DFT results

Nb_5 on clean rutile TiO<sub>2</sub>(110), most favorable adsorption geometry found, cluster unreacted with the surface | GGA-PBEsol (remark: the same calculation in r2SCAN+rVV10 missed its lab check; rests on an intact structure that is metastable against reacting with the surface; the program warned about an electronic state; depends on the slab's thickness) | per-atom atomization energy of the supported cluster, to free atoms and the bare surface 6.43 eV
activated complex through which Ta(CH<sub>3</sub>O)<sub>5</sub> and SiH<sub>2</sub>Cl<sub>2</sub> exchange ligands in the gas phase to form Ta(CH<sub>3</sub>O)<sub>4</sub>Cl and SiH<sub>2</sub>ClOCH<sub>3</sub>, step 2 of 2 on the singlet surface | ωB97X-D3(BJ) | Si–O separation for the bond created by the reaction 1.81 angstrom | Mayer bond index of the Si-O bond that the reaction creates 0.68